Within r²SCAN, a neutral missing nitrogen atom in orthorhombic ordered MgSn0.5Ge0.5N2 in Pmn2_1 (N-rich) is found to have a defect formation energy of 2.63 eV.
monoclinic HfTe4 in P2_1/m was studied in HSE06, where its computed direct band gap equals 0.76 eV, its density equals 6.17 g/cm³ and its formation energy with respect to competing phases equals 15 meV atom⁻¹.
Within r²SCAN+rVV10, monoclinic ordered BeGe0.5Si0.5N2 in Pc is found to have a volume per atom of 8.8 A^3/atom.
triclinic Li2Mn3F8 in P-1 was studied in r²SCAN+U, where its shear modulus equals 27 GPa and its elastic modulus (E) equals 71 GPa.
Within r²SCAN+rVV10, tetragonal ordered GaSb0.5As0.5 in I-42d is found to have an elongation of the equilibrium crystal shape of 1.02, a flatness of the equilibrium crystal shape of 1, a proportion of the equilibrium particle surface occupied by the dominant facet type of 53 %, a ⟨γ⟩_Wulff of 0.774 J m⁻², an energy of formation for a particle 5 nanometres in size of -0.151 eV per atom and a Wulff crystal sphericity of 0.94.
orthorhombic In3SbO7 in Cmcm (start: r²SCAN) was studied in G₀W₀@r²SCAN, where its minimum direct band gap Eg (G0W0 on r2SCAN) equals 2.77 eV and its difference between the direct and fundamental band gaps (G0W0 from r2SCAN) equals 0.18 eV.
triclinic Ca5Ge3O11 in P-1 was studied in HSE06, where its computed band gap Eg equals 5.19 eV.
Within r²SCAN+rVV10, monoclinic KAg2Te2 in P2_1/m is found to have a formation energy from the elements of -0.46 eV per atom.
Within r²SCAN+rVV10, interstitial boron in rhombohedral CuGeAsTe in R3m is found to have a partial atomic volume of a single added B atom of 0.4 Å³ and a change in the cell's net magnetic moment due to a single boron interstitial of 0.00 μ_B.
Within r²SCAN, orthorhombic Y2NiRh4B4 in Fmmm is found to have a formation energy from the elements of -0.72 eV per atom.
cubic ordered InAs0.875P0.125 in F-43m was studied in r²SCANh, where its computed band gap Eg equals 0.64 eV.
orthorhombic Ra3MoN4 in Pbca was studied in r²SCAN, where its shear modulus equals 20 GPa and its elastic modulus (E) equals 51 GPa.
Within r²SCAN, hexagonal LaPdIn in P-62m is found to have an E_form of the lowest-energy stoichiometric antisite pair of 1.16 eV.
The (101) surface of NbBe8Sn7As16 in I-4 was studied in r²SCAN (remark: may be polar), where its surface energy equals 0.78 J m⁻².
Within r²SCAN, with faces that a learned potential relaxed and DFT didn't, TiNiSi-type MnCoSi is found to have an E_form of a 5 nm particle from MLFF-relaxed slabs not re-relaxed in DFT of -0.249 eV per atom.
rhombohedral Ni3Al13 in R3c was studied in r²SCAN, where its volume per atom equals 14.7 A^3/atom.
trigonal AlGeSe3 in P-31m was studied in r²SCAN+D4, where its net spin moment equals 0.00 Bohr magnetons per atom.
Within r²SCAN+rVV10, rhombohedral ordered In0.5Ga0.5As0.5P0.5 in R3m is found to have an electron effective mass m* of 0.08 m0.
The (111) surface of CaTm2Se4 in P2/m was studied in the study of adsorption in HSE06+D4 (starting from r²SCAN's structures), where its HSE06+D4 adsorption energy of oxygen equals 1.08 eV, its HSE06+D4 adsorption energy of sulfur equals -0.41 eV and its E_ads(O) − E_ads(S) (HSE06+D4) equals 1.487 eV.
Within r²SCAN+rVV10, monoclinic ordered AgAlTe0.5Se1.5 in C2 is found to have a volume per atom of 25.7 A^3/atom.
Within r²SCAN+rVV10, Rb2MnH6 in Fm-3m is found to have a maximum on-site magnetic moment of 2.39 μ_B, a magnetisation μ0M of 0.00 T and a min(E_non-FM) − EFM of -1 meV per magnetic atom.
kesterite Cu2ZnSiTe4 was studied in r²SCAN+rVV10, where its volume per atom equals 26.2 A^3/atom.
Al on Ge's site in Ag2CdGeS4 in Pna21 was studied in the study of a defect (r²SCAN, against HSE06's band edges), where its energy of formation of the defect with the Fermi energy at the gap centre, in the growth limit that favours it equals 0.32 eV.
Within derived from HSE06, and from the study of doping limits (r²SCAN+rVV10, against HSE06's band edges), tetragonal AgCuHgSnTe4 in I-4 is found to have a width of the Fermi-level window between the doping limits of 0.35 eV.
Within the study of doping limits (r²SCAN+rVV10, against HSE06's band edges), orthorhombic Hg2ZnTe2S in Cmc2_1 is found to have an n-type pinning energy below the CBM of -0.28 eV.
Within r²SCAN, a (10-10)-oriented surface of trigonal Ba5Co5O14 in P-3m1 is found to have a surface energy of 0.84 J m⁻².
hexagonal Gd6FeSb2 in P-62m was studied in r²SCAN, where its density equals 8.15 g/cm³, its formation energy with respect to competing phases equals -11 meV atom⁻¹, its crystal binding energy relative to isolated atoms equals 4.45 eV per atom and its N(EF) equals 0.69 per eV per atom.
Within r²SCAN, a (011)-oriented surface of weberite-type Cd2Sb2O7 (remark: may be polar) is found to have a surface energy of 1.57 J m⁻².
Within r²SCAN+rVV10, against HSE06's band edges, a vanadium substitutional on bismuth in monoclinic BiS2 in C2/m is found to have an EC − ED of 1.55 eV, an acceptor transition level relative to the valence band maximum of 0.89 eV and a distance of the deepest charge transition level from the closer band edge of 0.80 eV.
Within r²SCAN+rVV10, a (160)-oriented surface of orthorhombic Ga3SiCN3 in Pmn2_1 is found to have a surface energy of 2.40 J m⁻².
Within r²SCAN+rVV10, a (010)-oriented surface of monoclinic MgCd2Te3 in Cc (another cut) is found to have a surface energy of 0.42 J m⁻².
Within r²SCAN, triclinic Ag8Cd15Al8ReO32 in P1 is found to have a computed band gap Eg of 0.00 eV.